Computed values

1. CaYAg6 [C2/m]: r²SCAN Fermi-level DOS projected onto Ca 3d orbitals (per eV per Ca atom) 0.48, Fermi-level DOS projected onto Y 4d orbitals (per eV per Y atom) 1.01, Fermi-level DOS projected onto Ag 4d orbitals (per eV per Ag atom) 0.037
2. Ti2Co [Fd-3m]: r²SCAN Fermi-level DOS projected onto Ti 3d orbitals (per eV per Ti atom) 0.94, Fermi-level DOS projected onto Co 3d orbitals (per eV per Co atom) 0.41
3. TlEu2S3 [P-3m1]: r2SCAN+rVV10 Fermi-level DOS projected onto Tl 6s orbitals (per eV per Tl atom) 0.027, Fermi-level DOS projected onto Tl 6p orbitals (per eV per Tl atom) 0.026, Fermi-level DOS projected onto Eu 5d orbitals (per eV per Eu atom) 0.066, Fermi-level DOS projected onto Eu 4f orbitals (per eV per Eu atom) 3.13, Fermi-level DOS projected onto S 3p orbitals (per eV per S atom) 0.15
4. FeCuAl2 [Fm-3m]: r²SCAN Fermi-level DOS projected onto Fe 3d orbitals (per eV per Fe atom) 0.60, Fermi-level DOS projected onto Cu 3d orbitals (per eV per Cu atom) 0.063, Fermi-level DOS projected onto Al 3p orbitals (per eV per Al atom) 0.17
5. Sc2TiRu2 [Cmmm]: r²SCAN Fermi-level DOS projected onto Sc 3d orbitals (per eV per Sc atom) 0.56, Fermi-level DOS projected onto Ti 3d orbitals (per eV per Ti atom) 0.23, Fermi-level DOS projected onto Ru 4d orbitals (per eV per Ru atom) 0.17
6. La4Ni5Cu2 [P2/m]: r²SCAN Fermi-level DOS projected onto La 5d orbitals (per eV per La atom) 0.46, Fermi-level DOS projected onto La 4f orbitals (per eV per La atom) 0.058, Fermi-level DOS projected onto Ni 3d orbitals (per eV per Ni atom) 0.35, Fermi-level DOS projected onto Cu 3d orbitals (per eV per Cu atom) 0.059
7. Ni2GeSe3 [Imm2]: r²SCAN Fermi-level DOS projected onto Ni 3d orbitals (per eV per Ni atom) 1.05, Fermi-level DOS projected onto Ge 4s orbitals (per eV per Ge atom) 0.047, Fermi-level DOS projected onto Ge 4p orbitals (per eV per Ge atom) 0.15, Fermi-level DOS projected onto Se 4p orbitals (per eV per Se atom) 0.33
8. Ta5AlP2 [I4/mcm]: r²SCAN Fermi-level DOS projected onto Ta 5d orbitals (per eV per Ta atom) 0.59, Fermi-level DOS projected onto Al 3p orbitals (per eV per Al atom) 0.078, Fermi-level DOS projected onto P 3p orbitals (per eV per P atom) 0.11
9. HfCu4Zn5 [P4/mmm]: r²SCAN Fermi-level DOS projected onto Hf 5d orbitals (per eV per Hf atom) 1.24, Fermi-level DOS projected onto Cu 3d orbitals (per eV per Cu atom) 0.076, Fermi-level DOS projected onto Zn 3d orbitals (per eV per Zn atom) 0.011
10. HfCu6Zn6 [Immm]: r²SCAN Fermi-level DOS projected onto Hf 5d orbitals (per eV per Hf atom) 1.77, Fermi-level DOS projected onto Cu 3d orbitals (per eV per Cu atom) 0.12, Fermi-level DOS projected onto Zn 3d orbitals (per eV per Zn atom) 0.011
11. YScPt2Ga4 [Amm2]: r²SCAN Fermi-level DOS projected onto Y 4d orbitals (per eV per Y atom) 0.54, Fermi-level DOS projected onto Sc 3d orbitals (per eV per Sc atom) 0.71, Fermi-level DOS projected onto Pt 5d orbitals (per eV per Pt atom) 0.17, Fermi-level DOS projected onto Ga 4s orbitals (per eV per Ga atom) 0.022, Fermi-level DOS projected onto Ga 4p orbitals (per eV per Ga atom) 0.24
12. YMgPdCu [F-43m]: r²SCAN Fermi-level DOS projected onto Y 4d orbitals (per eV per Y atom) 1.20, Fermi-level DOS projected onto Pd 4d orbitals (per eV per Pd atom) 0.16, Fermi-level DOS projected onto Cu 3d orbitals (per eV per Cu atom) 0.082
13. Y3Al4 [Cmcm]: r²SCAN Fermi-level DOS projected onto Y 4d orbitals (per eV per Y atom) 1.03, Fermi-level DOS projected onto Al 3p orbitals (per eV per Al atom) 0.35
14. CaLaGe [P-62m]: r²SCAN Fermi-level DOS projected onto Ca 3d orbitals (per eV per Ca atom) 0.14, Fermi-level DOS projected onto La 5d orbitals (per eV per La atom) 0.30, Fermi-level DOS projected onto La 4f orbitals (per eV per La atom) 0.031, Fermi-level DOS projected onto Ge 4s orbitals (per eV per Ge atom) 0.006, Fermi-level DOS projected onto Ge 4p orbitals (per eV per Ge atom) 0.11
15. Pt3Cu5 [C2/m]: r²SCAN Fermi-level DOS projected onto Pt 5d orbitals (per eV per Pt atom) 0.59, Fermi-level DOS projected onto Cu 3d orbitals (per eV per Cu atom) 0.22
16. SrCeTi2O6 [I-42m]: r2SCAN+U Fermi-level DOS projected onto Sr 4d orbitals (per eV per Sr atom) 0.018, Fermi-level DOS projected onto Ce 5d orbitals (per eV per Ce atom) 0.054, Fermi-level DOS projected onto Ce 4f orbitals (per eV per Ce atom) 0.18, Fermi-level DOS projected onto Ti 3d orbitals (per eV per Ti atom) 0.85, Fermi-level DOS projected onto O 2p orbitals (per eV per O atom) 0.032